Task: estimate the DFT-PBEsol result for perovskite SrZrO3 with 1 Al for Zr and 1 F for O in 8 formula units (lowest arrangement found, stress-free, space group P1, pseudocubic axes a ≤ b ≤ c) (remark: the same calculation in r2SCAN+rVV10 missed its lab check; the cell is polar, so this may be a frozen ferroelectric's response).
Answer: soft-mode frequency along a 222 cm-1, soft-mode frequency along b 209 cm-1, soft-mode frequency along c 201 cm-1, soft-mode share of the ionic permittivity along a 0.08, soft-mode share of the ionic permittivity along b 0.09 and soft-mode share of the ionic permittivity along c 0.10